First-principles data

## Au₇InO₄ (#12), neutral Oᵢ center, supercell size: 36 atoms, reference: pure elements
DFT (PBE) results
defect formation enthalpy ΔHf: -1.10 eV

## zinc-blende hafnium carbide, neutral Cᵢ center, supercell of 32 atoms, under carbon-rich conditions
SevenNet-l3i5 (machine-learned potential) results
defect formation enthalpy ΔHf: 0.94 eV

## ordered Ge₀.₅Si₂.₅N₄ (#6), neutral Fᵢ center, supercell size: 28 atoms, reference: pure elements
DFT (PBE) results
remark: doubtful: the run may have ended in a false, metastable or unconverged electronic or spin state
defect formation enthalpy ΔHf: -0.14 eV

## ordered Cs₀.₅Rb₀.₅H (#166), neutral V_{Cs} center, supercell size: 28 atoms, reference: pure elements
PET-MAD-S 1.6+D3(BJ) (machine-learned potential) results
defect formation enthalpy ΔHf: 2.24 eV

## ordered In₀.₂₅Al₀.₇₅As (#160), neutral In_{Al} center (site 3 of 3), supercell size: 32 atoms, reference: pure elements
DFT (PBE) results
remark: doubtful
defect formation enthalpy ΔHf: 0.56 eV

## ordered Hf₀.₅Zr₀.₅GeO₄ (#89), neutral V_{Ge} center, supercell size: 24 atoms, reference: pure elements
DFT (PBEsol) results
defect formation enthalpy ΔHf: 11.35 eV

## magnesium orthosilicate (Mg₂SiO₄) (#227), neutral V_{Si} center, supercell size: 56 atoms, reference: pure elements
r2SCAN+D3(BJ) results
defect formation enthalpy ΔHf: 17.00 eV

## antimony(III) telluride (Sb₂Te₃), neutral V_{Te} center (6-fold site) in a sheet, in-plane biaxial strain ε = -2%, 45-atom cell, Sb-rich limit
PW91 results
remark: doubtful: it includes the strain energy of another functional's geometry
defect formation enthalpy ΔHf: 1.47 eV

## Ti2CN (P-1), neutral Ti vacancy (next to 4 C and 2 N), 32-atom cell, from the pure elements
r2SCAN meta-GGA results
remark: doubtful: it includes the strain energy of another functional's geometry
defect formation enthalpy ΔHf: 6.12 eV

## CoC2N2S2 (C2/m), neutral N vacancy, 28-atom cell, from the pure elements
rev-vdW-DF2 results
remark: doubtful
defect formation enthalpy ΔHf: 1.68 eV

## NbTi₂HfSi₈ (#6), neutral V_{Si} center (site 7 of 8), supercell size: 24 atoms, reference: pure elements
DFT (PBEsol) results
defect formation enthalpy ΔHf: 1.32 eV

## Zr₂HfBa₃O₉ (#10), neutral Hf_{Zr} center, supercell size: 30 atoms, reference: pure elements
DFT (PBEsol) results
remark: doubtful
defect formation enthalpy ΔHf: -0.47 eV

## Ge₂Sb₂Se₅, neutral Sb_{Ge} center in a sheet, supercell size: 36 atoms, reference: pure elements
rev-vdW-DF2 results
defect formation enthalpy ΔHf: 0.75 eV

## ordered ZnS₀.₅Se₀.₅ (#156), neutral V_{Zn} center (site 6 of 6), supercell size: 36 atoms, reference: pure elements
DFT-LDA results
remark: doubtful: it includes the strain energy of another functional's geometry
defect formation enthalpy ΔHf: 3.25 eV

## Zn₄Mg₃O₇ (#160), neutral V_{Mg} center (site 2 of 3), supercell size: 42 atoms, reference: pure elements
PBE+D3 results
remark: doubtful: it includes the strain energy of another functional's geometry
defect formation enthalpy ΔHf: 8.60 eV

## trigonal Se (P3221), neutral Cu interstitial, 27-atom cell, from the pure elements
PBE+D3(BJ) results
remark: doubtful
defect formation enthalpy ΔHf: 1.20 eV